Relaxed structures from a DFT study of these cases:
- HfCl4 adsorbed on a full inhibitor layer of pivalic acid (bound by tBuCOOH + OH* → C5H9O2* + H2O; 3.3 per nm²) on amorphous HfO2 with 6.7 OH per nm²
- the reaction O-H* + HfCl4 → O-HfCl3* + HCl at a full inhibitor layer of pivalic acid (bound by tBuCOOH + OH* → C5H9O2* + H2O; 3.3 per nm²) on amorphous HfO2 with 6.7 OH per nm²
- the reaction [C5H9O2]* + HfCl4 → Cl* + [C5H9O2]HfCl3* at a full inhibitor layer of pivalic acid (bound by tBuCOOH + OH* → C5H9O2* + H2O; 3.3 per nm²) on amorphous HfO2 with 6.7 OH per nm²
- the reaction HfCl4 → HfCl3* + Cl* at a full inhibitor layer of pivalic acid (bound by tBuCOOH + OH* → C5H9O2* + H2O; 3.3 per nm²) on amorphous HfO2 with 6.7 OH per nm²
- HfCl4 adsorbed on a full inhibitor layer of pivalic acid (bound by tBuCOOH + OH* → C5H9O2* + H2O; 3.3 per nm²), less one molecule per cell, on amorphous HfO2 with 6.7 OH per nm²
- the reaction [C5H9O2]* + HfCl4 → Cl* + [C5H9O2]HfCl3* at a full inhibitor layer of pivalic acid (bound by tBuCOOH + OH* → C5H9O2* + H2O; 3.3 per nm²), less one molecule per cell, on amorphous HfO2 with 6.7 OH per nm²
- the reaction O-H* + HfCl4 → O-HfCl3* + HCl at a full inhibitor layer of pivalic acid (bound by tBuCOOH + OH* → C5H9O2* + H2O; 3.3 per nm²), less one molecule per cell, on amorphous HfO2 with 6.7 OH per nm²
- the reaction HfCl4 → HfCl3* + Cl* at a full inhibitor layer of pivalic acid (bound by tBuCOOH + OH* → C5H9O2* + H2O; 3.3 per nm²), less one molecule per cell, on amorphous HfO2 with 6.7 OH per nm²

They can include metastable forms and reference structures, such as a clean host or a free molecule. Learned potentials proposed many of the starting structures, and made any amorphous part.

A slab (C20Cl3H45Hf29O67), relaxed in r2SCAN+rVV10 with the first 49 atoms held:
164
Lattice="11.0452 0 0 -0.3012 10.8186 0 0 0 32.5" pbc="T T F"
H 3.936 6.808 6
O 4.147 7.473 6.655
H 0.503 1.544 7.021
H 2.618 3.776 7.005
O 1.034 0.885 7.479
O 1.971 3.436 7.627
H 6.892 8.544 7.691
O 1.544 9.102 7.869
O 9.528 8.735 8.066
Hf 3.057 7.979 8.209
H 4.377 10.627 8.22
O 2.018 6.307 8.3
O 4.565 9.685 8.312
O 6.901 8.257 8.61
Hf -0.088 9.996 8.559
O 10.165 4.413 8.75
Hf 2.333 1.742 8.914
O 4.261 1.958 8.916
Hf 1.026 4.792 8.981
H 6.879 6.044 8.958
O 9.872 0.572 9.287
O 6.962 5.309 9.578
O 7.571 2.533 9.751
Hf 8.725 8.243 9.782
O 1.72 0.124 9.932
Hf 5.617 9.168 10.042
O 1.548 3.061 10.13
Hf 8.717 4.309 10.109
O 3.958 7.954 10.117
Hf 5.618 2.347 10.356
O 9.403 6.454 10.389
O 10.53 9.066 10.431
O 5.564 0.263 10.567
Hf 8.797 1.012 10.78
O 7.66 9.826 10.836
O 0.983 5.385 10.872
O 5.046 4.194 10.951
O 6.887 7.56 10.973
O 9.74 2.813 11.216
Hf 6.206 5.764 11.69
O 1.466 8.172 11.661
Hf 0.733 10.249 11.7
Hf -0.152 6.857 11.828
Hf 0.517 3.438 11.92
O 7.726 4.499 11.956
O 4.279 2.079 12.061
O 6.846 1.814 12.203
Hf 3.387 7.977 12.179
O 5.192 9.052 12.168
O 9.997 0.19 12.249
O 1.027 1.5 12.342
O 4.187 6.131 12.367
O 10.243 5.03 12.574
O 2.832 10.191 12.575
Hf 5.137 0.288 12.665
Hf 7.367 8.73 12.747
Hf 4.02 3.948 12.803
O 9.396 8.119 12.76
O 2.055 4.072 13.172
O 6.78 6.896 13.439
O 6.661 10.477 13.548
Hf 7.451 3.166 13.581
O 5.778 4.299 13.628
O 0.471 9.919 13.692
O 0.413 6.791 13.888
Hf 10.833 1.088 13.985
O 8.878 1.761 14.214
O -0.003 3.19 14.167
O 3.033 8.117 14.246
Hf 10.222 5.148 14.555
O 4.466 0.129 14.658
O 3.803 2.781 14.698
Hf 10.16 8.602 14.694
Hf 2.25 10.074 14.727
O 8.258 4.757 14.767
O 7.898 8.766 14.872
O 1.681 1.191 15.02
H 5.542 5.177 14.973
Hf 1.9 3.332 15.121
Hf 7.996 0.206 15.168
O 6.605 1.89 15.207
O 3.138 5.152 15.278
Hf 7.47 6.703 15.319
O 9.656 10.522 15.288
Hf 1.973 6.887 15.43
O 9.492 6.853 15.499
O 5.702 5.713 15.801
O 0.873 8.603 15.774
Hf 4.799 1.64 15.969
O 0.646 5.056 16.034
O 2.769 10.126 16.814
Cl 10.761 2.247 16.995
H 6.032 3.623 17.089
Hf 4.09 5.337 17.126
O 2.953 6.926 17.137
O 5.095 3.401 17.17
O 7.119 7.49 17.243
O 7.956 0.274 17.294
O 2.363 3.72 17.332
O 5.79 0.523 17.565
O 3.258 1.346 17.594
C 2.89 0.136 17.748
H 2.679 2.897 17.775
Cl 9.22 5.253 17.91
C 6.966 0.623 18.012
Hf 0.375 4.369 18.01
H 0.512 9.245 17.982
H 8.273 2.787 18.19
O 5.685 6.187 18.348
C 6.663 6.975 18.313
H 0.219 0.05 18.368
C 0.522 10.036 18.731
H 6.701 3.327 18.85
H 2.771 8.461 18.765
H 8.534 8.969 18.793
C 7.592 2.73 19.036
C 1.963 10.473 19.039
H 9.363 7.449 19.122
O 1.415 5.651 19.202
O 3.568 5.134 19.318
C 7.222 1.27 19.367
H 9.295 0.622 19.465
C 8.596 8.129 19.485
H 6.067 9.245 19.47
C 2.751 9.251 19.517
C 7.253 7.425 19.645
H 5.146 1.761 19.71
H 0.074 9.662 19.655
H 1.783 1.639 19.78
H 3.774 9.529 19.772
H 8.109 3.161 19.893
C 2.502 5.451 19.877
C 8.406 0.637 20.094
C 2.284 0.734 20.111
Cl 10.913 3.221 20.089
C 5.97 1.278 20.236
C 6.195 8.413 20.165
H 5.237 7.913 20.278
H 3.302 0.983 20.409
H 8.198 5.6 20.359
H 2.263 8.878 20.421
H 7.881 10.444 20.416
H 5.66 0.274 20.527
H 8.916 8.507 20.459
H 6.452 5.659 20.634
C 7.366 6.252 20.624
H 1.748 0.374 20.993
H 8.631 1.238 20.976
H 6.177 1.845 21.146
H 6.503 8.81 21.135
C 2.457 5.567 21.396
H 4.553 6.124 21.523
H 0.905 7.086 21.456
H 3.449 7.508 21.52
H 3.692 3.787 21.611
H 0.295 5.433 21.598
H 7.545 6.642 21.629
H 1.95 3.453 21.668
C 1.11 6.1 21.877
C 3.587 6.486 21.87
C 2.727 4.158 21.959
H 2.749 4.219 23.049
H 1.129 6.189 22.965
H 3.594 6.5 22.962

A slab (C20Cl4H46Hf29O67), relaxed in r2SCAN+rVV10 with the first 49 atoms held:
166
Lattice="11.0452 0 0 -0.3012 10.8186 0 0 0 32.5" pbc="T T F"
H 3.936 6.808 6
O 4.147 7.473 6.655
H 0.503 1.544 7.021
H 2.618 3.776 7.005
O 1.034 0.885 7.479
O 1.971 3.436 7.627
H 6.892 8.544 7.691
O 1.544 9.102 7.869
O 9.528 8.735 8.066
Hf 3.057 7.979 8.209
H 4.377 10.627 8.22
O 2.018 6.307 8.3
O 4.565 9.685 8.312
O 6.901 8.257 8.61
Hf -0.088 9.996 8.559
O 10.165 4.413 8.75
Hf 2.333 1.742 8.914
O 4.261 1.958 8.916
Hf 1.026 4.792 8.981
H 6.879 6.044 8.958
O 9.872 0.572 9.287
O 6.962 5.309 9.578
O 7.571 2.533 9.751
Hf 8.725 8.243 9.782
O 1.72 0.124 9.932
Hf 5.617 9.168 10.042
O 1.548 3.061 10.13
Hf 8.717 4.309 10.109
O 3.958 7.954 10.117
Hf 5.618 2.347 10.356
O 9.403 6.454 10.389
O 10.53 9.066 10.431
O 5.564 0.263 10.567
Hf 8.797 1.012 10.78
O 7.66 9.826 10.836
O 0.983 5.385 10.872
O 5.046 4.194 10.951
O 6.887 7.56 10.973
O 9.74 2.813 11.216
Hf 6.206 5.764 11.69
O 1.466 8.172 11.661
Hf 0.733 10.249 11.7
Hf -0.152 6.857 11.828
Hf 0.517 3.438 11.92
O 7.726 4.499 11.956
O 4.279 2.079 12.061
O 6.846 1.814 12.203
Hf 3.387 7.977 12.179
O 5.192 9.052 12.168
O 10.016 0.179 12.224
O 1.044 1.485 12.359
O 4.148 6.138 12.384
O 10.275 5.041 12.588
O 2.854 10.188 12.598
Hf 5.2 0.324 12.672
O 9.348 8.12 12.739
Hf 4.011 3.952 12.764
Hf 7.329 8.676 12.796
O 2.048 4.08 13.216
O 6.757 6.847 13.472
Hf 7.435 3.219 13.575
O 5.772 4.34 13.559
O 6.629 10.437 13.625
O 0.467 9.888 13.719
O 0.361 6.916 13.853
Hf 10.765 1.042 13.963
O -0.059 3.121 14.133
O 8.836 1.739 14.191
O 2.991 8.115 14.282
O 4.383 0.412 14.636
Hf 10.314 5.125 14.555
O 3.797 3.11 14.747
O 8.318 4.719 14.736
Hf 10.053 8.582 14.688
Hf 2.308 10.173 14.655
O 7.885 8.646 14.906
O 1.635 1.152 15.074
O 6.564 2.011 15.089
Hf 7.914 0.299 15.23
Hf 1.787 3.224 15.179
O 9.567 10.511 15.263
Hf 7.51 6.574 15.394
H 4.897 6.832 15.541
Hf 1.764 7.045 15.46
O 1.048 5.113 15.585
O 9.551 6.773 15.551
O 0.689 8.572 15.926
Hf 4.807 1.92 15.979
O 5.494 6.254 16.039
O 2.873 9.799 16.706
O 6.277 0.208 16.925
O 3.009 6.481 16.909
O 3.006 3.54 17.018
Cl -0.004 2.809 17.138
O 5.614 3.54 17.144
H 6.555 3.777 17.089
O 7.715 5.359 17.288
O 8.348 0.743 17.356
O 3.662 0.973 17.53
Hf 4.309 5.195 17.452
O 7.722 7.529 17.455
C 2.857 10.63 17.656
C 7.205 0.463 17.794
H 2.478 3.3 17.794
H 0.339 9.696 17.811
H 10.515 5.349 18.043
C 8.033 6.407 17.95
H 10.616 7.124 18.147
H 0.692 0.602 18.189
H 2.149 8.135 18.533
C 0.621 10.426 18.569
C 10.351 6.212 18.689
C 2.114 10.276 18.936
H 4.897 9.946 18.98
H 5.203 1.728 19.229
O 5.168 6.091 19.213
C 8.892 6.277 19.189
H 6.385 9.04 19.208
C 6.939 0.381 19.276
H -0.007 2.611 19.273
H 8.737 4.116 19.294
O 3.559 4.644 19.434
C 2.352 8.822 19.353
H 6.751 2.535 19.541
C 5.833 9.924 19.531
H 0.033 10.251 19.473
H -0.032 6.121 19.555
H 9.069 8.392 19.563
C 6.166 1.632 19.726
H 3.374 8.651 19.697
H 8.591 10.334 19.687
H 2.555 1.449 19.819
H 8.82 1.265 19.866
C 8.55 4.985 19.926
C 8.266 0.337 20.026
C 4.373 5.448 19.992
C 2.764 0.409 20.078
C 8.737 7.497 20.088
O -0.022 2.48 20.244
H 7.501 4.972 20.234
H 1.67 8.592 20.175
H 3.811 0.332 20.367
H 7.703 7.646 20.398
H 5.617 9.837 20.599
H 5.993 1.557 20.802
H 9.168 4.901 20.82
H 2.164 0.138 20.949
H 9.354 7.377 20.981
H 8.068 0.21 21.091
C 4.382 5.604 21.489
H 2.629 6.898 21.541
H 5.095 7.655 21.461
H 2.25 5.165 21.58
H 4.141 3.45 21.745
H 6.372 6.453 21.68
H 5.833 3.995 21.778
C 2.945 5.928 21.927
C 5.341 6.701 21.931
Hf 10.793 1.926 22.003
C 4.811 4.245 22.072
Cl 10.482 10.425 22.301
Cl 8.808 2.801 22.86
H 2.906 5.962 23.017
H 5.275 6.823 23.013
H 4.776 4.302 23.162
Cl 1.518 2.769 23.257

A slab (C20Cl4H46Hf29O67), relaxed in r2SCAN+rVV10 with the first 49 atoms held:
166
Lattice="11.0452 0 0 -0.3012 10.8186 0 0 0 32.5" pbc="T T F"
H 3.936 6.808 6
O 4.147 7.473 6.655
H 0.503 1.544 7.021
H 2.618 3.776 7.005
O 1.034 0.885 7.479
O 1.971 3.436 7.627
H 6.892 8.544 7.691
O 1.544 9.102 7.869
O 9.528 8.735 8.066
Hf 3.057 7.979 8.209
H 4.377 10.627 8.22
O 2.018 6.307 8.3
O 4.565 9.685 8.312
O 6.901 8.257 8.61
Hf -0.088 9.996 8.559
O 10.165 4.413 8.75
Hf 2.333 1.742 8.914
O 4.261 1.958 8.916
Hf 1.026 4.792 8.981
H 6.879 6.044 8.958
O 9.872 0.572 9.287
O 6.962 5.309 9.578
O 7.571 2.533 9.751
Hf 8.725 8.243 9.782
O 1.72 0.124 9.932
Hf 5.617 9.168 10.042
O 1.548 3.061 10.13
Hf 8.717 4.309 10.109
O 3.958 7.954 10.117
Hf 5.618 2.347 10.356
O 9.403 6.454 10.389
O 10.53 9.066 10.431
O 5.564 0.263 10.567
Hf 8.797 1.012 10.78
O 7.66 9.826 10.836
O 0.983 5.385 10.872
O 5.046 4.194 10.951
O 6.887 7.56 10.973
O 9.74 2.813 11.216
Hf 6.206 5.764 11.69
O 1.466 8.172 11.661
Hf 0.733 10.249 11.7
Hf -0.152 6.857 11.828
Hf 0.517 3.438 11.92
O 7.726 4.499 11.956
O 4.279 2.079 12.061
O 6.846 1.814 12.203
Hf 3.387 7.977 12.179
O 5.192 9.052 12.168
O 10.017 0.171 12.231
O 1.036 1.492 12.354
O 4.153 6.141 12.384
O 10.272 5.038 12.585
O 2.866 10.212 12.591
Hf 5.191 0.334 12.668
O 9.362 8.121 12.728
Hf 4.001 3.956 12.767
Hf 7.348 8.659 12.763
O 2.033 4.096 13.215
O 6.777 6.84 13.47
O 6.656 10.433 13.544
Hf 7.434 3.209 13.591
O 5.769 4.324 13.572
O 0.482 9.897 13.726
O 0.372 6.919 13.847
Hf 10.773 1.055 13.969
O 8.845 1.739 14.181
O -0.055 3.129 14.175
O 2.974 8.144 14.27
Hf 10.312 5.132 14.548
Hf 2.348 10.226 14.642
O 4.425 0.447 14.654
O 3.774 3.114 14.717
O 8.311 4.722 14.75
Hf 10.074 8.609 14.689
O 7.897 8.688 14.872
O 1.636 1.17 15.048
Hf 7.912 0.207 15.142
O 6.597 1.917 15.143
Hf 1.802 3.243 15.203
O 9.589 10.535 15.313
Hf 7.521 6.615 15.398
O 9.55 6.795 15.51
Hf 1.755 7.068 15.455
O 1.03 5.122 15.608
H 4.945 7.255 15.8
Hf 4.83 2.027 16.03
O 0.657 8.562 15.963
O 5.541 6.593 16.178
O 2.933 9.704 16.662
O 5.645 3.872 16.767
H 6.602 4.017 16.835
O 3.003 6.526 16.9
O 3.116 3.597 17.016
O 6.811 10.681 17.004
O 3.525 0.969 17.334
Cl 0.169 2.716 17.268
O 7.775 5.432 17.278
Hf 4.37 5.335 17.458
O 7.929 7.593 17.482
C 2.924 10.58 17.574
H 2.609 3.336 17.8
O 5.974 1.512 17.936
H 10.69 5.396 17.882
C 8.191 6.452 17.942
C 6.825 0.61 18.017
H 10.775 7.162 18.096
H 0.592 9.435 18.143
H 8.85 10.045 18.3
H 9.474 0.959 18.482
H 0.823 0.326 18.587
C 10.537 6.215 18.586
H 2.574 8.059 18.677
C 0.921 10.172 18.876
C 9.032 0.083 18.964
C 2.458 10.209 18.965
H 8.95 4.072 19.062
C 9.097 6.229 19.137
O 5.256 6.186 19.237
H 6.688 9.03 19.19
C 7.559 0.32 19.305
C 2.973 8.82 19.346
H 4.062 8.76 19.31
H 0.215 2.605 19.413
O 3.654 4.728 19.431
H 0.184 6.071 19.421
H 9.22 8.318 19.707
H 2.733 1.415 19.764
C 8.779 4.881 19.773
H 7.845 2.389 19.912
H 0.523 9.907 19.859
C 6.639 9.861 19.896
H 9.284 10.707 19.882
C 3.188 0.447 19.982
H 4.269 0.588 19.994
C 4.471 5.521 20.003
H 7.737 4.841 20.102
C 8.966 7.357 20.152
H 5.603 10.034 20.187
C 7.407 1.468 20.297
O 0.213 2.47 20.382
H 2.648 8.598 20.365
H 6.359 1.663 20.527
H 7.951 7.421 20.543
H 9.418 4.722 20.642
H 7.197 9.589 20.794
H 2.872 0.134 20.98
H 9.646 7.173 20.987
H 7.913 1.204 21.229
C 4.505 5.624 21.504
H 5.014 7.739 21.535
H 2.438 4.959 21.643
H 4.495 3.447 21.675
H 6.124 4.157 21.661
H 2.629 6.719 21.686
H 6.406 6.658 21.665
C 5.097 4.292 22.008
C 3.063 5.771 22.009
C 5.366 6.797 21.959
Hf 0.084 2.009 22.177
Cl 10.24 10.587 22.463
H 5.327 6.872 23.047
H 5.107 4.301 23.1
H 3.062 5.746 23.1
Cl 2.133 2.358 23.225
Cl 9.52 3.344 23.199

A slab (C20Cl4H46Hf29O67), relaxed in r2SCAN+rVV10 with the first 49 atoms held:
166
Lattice="11.0452 0 0 -0.3012 10.8186 0 0 0 32.5" pbc="T T F"
H 3.936 6.808 6
O 4.147 7.473 6.655
H 0.503 1.544 7.021
H 2.618 3.776 7.005
O 1.034 0.885 7.479
O 1.971 3.436 7.627
H 6.892 8.544 7.691
O 1.544 9.102 7.869
O 9.528 8.735 8.066
Hf 3.057 7.979 8.209
H 4.377 10.627 8.22
O 2.018 6.307 8.3
O 4.565 9.685 8.312
O 6.901 8.257 8.61
Hf -0.088 9.996 8.559
O 10.165 4.413 8.75
Hf 2.333 1.742 8.914
O 4.261 1.958 8.916
Hf 1.026 4.792 8.981
H 6.879 6.044 8.958
O 9.872 0.572 9.287
O 6.962 5.309 9.578
O 7.571 2.533 9.751
Hf 8.725 8.243 9.782
O 1.72 0.124 9.932
Hf 5.617 9.168 10.042
O 1.548 3.061 10.13
Hf 8.717 4.309 10.109
O 3.958 7.954 10.117
Hf 5.618 2.347 10.356
O 9.403 6.454 10.389
O 10.53 9.066 10.431
O 5.564 0.263 10.567
Hf 8.797 1.012 10.78
O 7.66 9.826 10.836
O 0.983 5.385 10.872
O 5.046 4.194 10.951
O 6.887 7.56 10.973
O 9.74 2.813 11.216
Hf 6.206 5.764 11.69
O 1.466 8.172 11.661
Hf 0.733 10.249 11.7
Hf -0.152 6.857 11.828
Hf 0.517 3.438 11.92
O 7.726 4.499 11.956
O 4.279 2.079 12.061
O 6.846 1.814 12.203
Hf 3.387 7.977 12.179
O 5.192 9.052 12.168
O 10.012 0.189 12.235
O 1.047 1.504 12.359
O 4.176 6.146 12.366
O 10.279 5.027 12.595
O 2.817 10.175 12.606
Hf 5.125 0.285 12.671
Hf 4.021 3.96 12.782
O 9.401 8.126 12.767
Hf 7.356 8.735 12.773
O 2.054 4.178 13.201
O 6.795 6.905 13.416
Hf 7.404 3.186 13.567
O 5.759 4.329 13.599
O 6.612 10.483 13.611
O 0.444 9.913 13.706
O 0.42 6.803 13.9
Hf 10.809 1.073 13.976
O 8.854 1.732 14.201
O 0.014 3.147 14.189
O 3.029 8.074 14.28
O 8.239 4.789 14.586
Hf 10.192 5.097 14.588
O 4.393 0.129 14.697
O 3.785 2.83 14.654
Hf 10.089 8.587 14.707
Hf 2.192 10.062 14.77
O 7.922 8.801 14.874
O 1.618 1.193 15.094
Hf 1.901 3.334 15.118
H 4.755 7.41 15.07
Hf 7.991 0.231 15.219
O 6.581 1.96 15.192
Hf 7.397 6.612 15.34
O 9.653 10.547 15.338
Hf 1.845 6.858 15.394
O 9.451 6.811 15.489
O 3.224 5.268 15.577
O 5.351 7.052 15.745
O 0.856 8.591 15.775
Hf 4.79 1.667 15.924
O 0.732 5.094 15.957
O 6.59 5.059 16.515
H 7.016 4.197 16.554
Cl 9.52 3.487 16.827
O 2.568 10.106 16.929
Hf 4.626 5.507 17.01
O 1.696 3.206 17.236
O 4.723 3.393 17.156
O 5.847 0.548 17.449
O 8.033 0.628 17.383
O 7.528 7.474 17.358
O 3.304 1.325 17.594
H 2.233 2.481 17.637
Cl 2.94 7.295 17.651
H -0.061 10.138 17.65
C 2.734 0.197 17.776
H 0.182 1.072 17.907
C 6.953 0.827 18.013
H 4.382 3.176 18.031
Hf 0.361 4.525 18.049
Cl 10.727 6.761 18.285
C 0.389 0.112 18.384
O 5.744 6.677 18.447
C 6.851 7.284 18.404
H 6.381 3.423 18.571
H 8.117 3.196 18.833
H 9.291 8.413 18.94
C 1.811 0.038 18.975
H 1.38 8.688 19.002
H 8.095 9.679 18.993
O 4.016 4.849 19.07
C 7.129 2.982 19.22
H 10.419 10.795 19.195
C 6.919 1.469 19.408
O 1.841 4.961 19.398
H 4.769 1.798 19.543
C 8.477 8.815 19.527
H 1.982 2.138 19.624
C 7.39 7.777 19.742
C 1.69 9.5 19.65
H 8.986 0.947 19.847
C 3.029 4.937 19.836
H 2.729 9.335 19.948
C 2.019 1.127 20.025
Cl 10.411 3.461 19.958
H 8.809 6.128 19.956
H 5.729 9.155 19.983
H 5.266 0.2 20.076
C 5.555 1.251 20.059
H 7.045 3.45 20.202
C 8.021 0.978 20.346
H 2.971 0.993 20.54
C 7.959 6.556 20.483
C 6.23 8.366 20.547
H 8.875 9.145 20.49
H 1.068 9.476 20.548
H 7.201 5.782 20.599
H 7.789 0 20.756
H 1.22 1.058 20.765
H 5.49 7.604 20.78
H 3.373 7.262 21.043
H 5.599 1.608 21.09
H 8.099 1.686 21.173
H 5.32 5.526 21.175
C 3.205 5.101 21.335
H 1.728 6.704 21.373
H 4.956 3.844 21.546
H 8.295 6.863 21.477
H 6.601 8.789 21.484
C 2.779 6.554 21.623
C 4.655 4.875 21.737
H 1.243 4.264 21.789
H 2.569 3.102 21.917
C 2.283 4.141 22.09
H 2.927 6.765 22.684
H 4.78 5.078 22.803
H 2.367 4.34 23.161

A slab (C15Cl4H38Hf29O66), relaxed in r2SCAN+rVV10 with the first 49 atoms held:
152
Lattice="11.0452 0 0 -0.3012 10.8186 0 0 0 30" pbc="T T F"
H 3.936 6.808 6
O 4.147 7.473 6.655
H 0.503 1.544 7.021
H 2.618 3.776 7.005
O 1.034 0.885 7.479
O 1.971 3.436 7.627
H 6.892 8.544 7.691
O 1.544 9.102 7.87
O 9.528 8.735 8.066
Hf 3.057 7.979 8.209
H 4.377 10.627 8.22
O 2.018 6.307 8.3
O 4.565 9.685 8.312
O 6.901 8.257 8.61
Hf -0.088 9.996 8.559
O 10.165 4.413 8.75
Hf 2.333 1.742 8.914
O 4.261 1.958 8.916
Hf 1.026 4.792 8.981
H 6.879 6.044 8.958
O 9.872 0.572 9.287
O 6.962 5.309 9.578
O 7.571 2.533 9.751
Hf 8.725 8.243 9.782
O 1.72 0.124 9.932
Hf 5.617 9.168 10.042
O 1.548 3.061 10.13
Hf 8.717 4.309 10.109
O 3.958 7.954 10.117
Hf 5.618 2.347 10.356
O 9.403 6.454 10.389
O 10.53 9.066 10.431
O 5.564 0.263 10.567
Hf 8.797 1.012 10.78
O 7.66 9.826 10.836
O 0.983 5.385 10.872
O 5.046 4.194 10.951
O 6.887 7.56 10.973
O 9.74 2.813 11.216
Hf 6.206 5.764 11.69
O 1.466 8.172 11.661
Hf 0.733 10.249 11.7
Hf -0.152 6.857 11.828
Hf 0.517 3.438 11.92
O 7.726 4.499 11.956
O 4.279 2.079 12.061
O 6.846 1.814 12.203
Hf 3.387 7.977 12.179
O 5.192 9.052 12.168
O 10.033 0.182 12.223
O 1.053 1.507 12.379
O 4.182 6.152 12.36
O 10.267 5.029 12.578
O 2.837 10.188 12.622
Hf 5.141 0.311 12.685
Hf 4.019 3.983 12.762
O 9.385 8.116 12.771
Hf 7.351 8.683 12.777
O 2.028 4.149 13.152
O 6.771 6.861 13.472
Hf 7.427 3.189 13.576
O 5.771 4.327 13.587
O 6.655 10.451 13.573
O 0.468 9.911 13.72
O 0.385 6.839 13.874
Hf 10.8 1.062 13.982
O 8.856 1.741 14.184
O -0.045 3.139 14.196
O 2.986 8.096 14.272
O 3.774 2.86 14.524
Hf 10.228 5.125 14.56
O 4.404 0.255 14.71
Hf 10.117 8.59 14.716
Hf 2.256 10.081 14.747
O 8.264 4.732 14.754
O 7.896 8.704 14.896
O 1.597 1.214 15.146
O 6.561 1.9 15.118
Hf 1.864 3.374 15.061
Hf 7.939 0.216 15.186
H 4.945 6.602 15.177
O 3.206 5.282 15.301
O 9.61 10.512 15.312
Hf 7.484 6.63 15.406
Hf 1.814 6.843 15.391
O 9.531 6.81 15.556
O 0.752 5 15.833
O 0.838 8.581 15.829
Hf 4.763 1.917 15.886
O 5.451 6.484 16
O 3.008 3.246 16.899
H 6.02 9.621 16.91
O 2.812 9.93 16.865
O 6.508 10.456 16.942
O 5.528 3.659 16.954
H 6.471 3.887 17.015
Hf 4.113 5.183 17.074
O 7.658 5.393 17.257
O 2.751 6.833 17.277
Cl 8.733 1.666 17.462
O 7.687 7.557 17.485
H 0.616 0.03 17.605
O 4.127 0.922 17.642
H 2.764 2.942 17.782
C 2.972 10.798 17.758
C 7.996 6.415 17.946
H 2.779 7.584 17.878
H 1.17 1.633 18.103
H 10.692 6.807 18.172
C 1.031 0.601 18.436
H 9.881 4.466 18.493
H 1.263 8.81 18.567
Hf 7.288 0.254 18.887
H 9.807 8.182 18.855
O 3.351 4.588 19.044
O 4.894 6.121 18.994
C 10.085 7.142 19.017
C 2.042 10.792 18.958
C 8.849 6.25 19.187
H 0.306 0.612 19.251
C 9.284 4.795 19.346
H 8.427 4.127 19.436
C 1.738 9.355 19.384
Cl 5.43 9.402 19.506
C 4.061 5.447 19.673
H 2.649 8.839 19.701
H 3.088 1.829 19.826
Cl 6.304 2.091 19.907
H 10.694 7.082 19.922
C 2.883 0.799 20.122
H 9.894 4.7 20.248
H 1.045 9.365 20.227
H 7.641 7.699 20.283
Cl 8.723 10.372 20.274
C 8.027 6.688 20.403
H 3.806 0.375 20.518
H 7.184 6.011 20.548
H 2.137 0.817 20.919
H 1.803 6.302 20.937
H 1.946 4.553 21.147
C 3.855 5.607 21.166
H 8.657 6.657 21.296
H 3.854 7.777 21.265
H 5.456 7.065 21.408
H 4.206 3.476 21.495
C 2.352 5.515 21.459
H 5.657 4.475 21.668
C 4.409 6.933 21.674
C 4.582 4.437 21.849
H 2.187 5.637 22.531
H 4.318 6.965 22.762
H 4.414 4.5 22.926
